O in place of one Si atom in the top plane of the Si-terminated NbSi2(10-12) surface, O relaxes off the site by rev-vdW-DF2 → height of O relative to the top atomic plane of the clean surface 0.36 Å, off-site relaxation distance of oxygen 1.69 Å, shortest d(O–Nb) 1.93 Å, Bader net atomic charge Q(O) -1.04 e, maximal displacement magnitude among host atoms 0.25 Å